Simulation summary

Crystal; Space group; System; Theory; Remark; Average Fermi velocity [×10⁵ m/s]
YZnAl; P6_3/mmc, hexagonal; r2SCAN-relaxed structure; LAK; -; 5.77
ZrNi2Si2; I4/mmm, tetragonal; r2SCAN-relaxed structure; DFT (r2SCAN); -; 5.62
Ta3S2; Aem2, orthorhombic; relaxed using the r2SCAN functional, c the shortest axis and b the longest; r2SCAN+SOC; its Fermi surface is small, so slight doping could change this greatly; 1.99
YHg3; P6_3/mmc, hexagonal; r2SCAN-relaxed structure; DFT (PBEsol); -; 7.12
YMgAg; P-62m, hexagonal; r2SCAN-relaxed structure; DFT (r2SCAN); -; 4.48
MgAu2Ga; P6_3/mmc, hexagonal; r2SCAN-relaxed structure; LAK; -; 12.5
AgCuO2; C2/m, monoclinic; structure optimized with r2SCAN, axes chosen so that a > c > b; DFT (PBEsol); "it has a gap, or nearly one, in some functional, so may be no metal; the lattice has imaginary phonons at 295 K in one or more functionals"; 2.20
ScNiGa2; Cmcm, orthorhombic; r2SCAN-optimized geometry with lattice parameters a < c < b; DFT (r2SCAN); -; 5.46
LaCu2; P6/mmm; r2SCAN structure; LAK; -; 6.39
IrIn3; P4_2/mnm, tetragonal; r2SCAN-relaxed structure; hybrid DFT (HSE06); -; 5.68
rocksalt YP; -; r2SCAN-relaxed structure; DFT (PBEsol); -; 6.78
AgAuCd2; Fm-3m, cubic; r2SCAN-relaxed structure; LAK; the lattice has imaginary phonons at 295 K in one or more functionals; 15.2
ZrNbP; Pnma, orthorhombic; crystal structure from r2SCAN, cell edges b, a, c in order of increasing length; LAK; -; 4.37
rocksalt ScSb; -; r2SCAN-relaxed structure; DFT (PBEsol); without dispersion, so weakly bound layers or chains may lie too far apart; 6.78
LaRhGe3; I4mm, tetragonal; r2SCAN-relaxed structure; LAK; -; 6.68
Cu3AsSe4; I-42m, tetragonal; r2SCAN-relaxed structure; DFT (r2SCAN); -; 3.68
YCd3; Fm-3m, cubic; r2SCAN-relaxed structure; hybrid DFT (HSE06); -; 10.1
Y2CoGa8; P4/mmm, tetragonal; r2SCAN-relaxed structure; LAK; -; 7.71
BaIn2; Imma; r2SCAN structure, axes a < b < c; LAK; -; 5.99
MnP-type PdSn; -; crystal structure from r2SCAN, cell edges b, a, c in order of increasing length; LAK; -; 9.86
LaIrGe; I41md; r2SCAN structure; LAK; -; 4.01
LuAgSi; P-62m; r2SCAN structure; LAK; -; 3.95
CsCu4Se3; P4/mmm, tetragonal; r2SCAN-relaxed structure; r2SCAN+SOC; -; 2.93
Re2SbO6; C2/c; r2SCAN structure, axes b < c < a; DFT (PBEsol); -; 3.65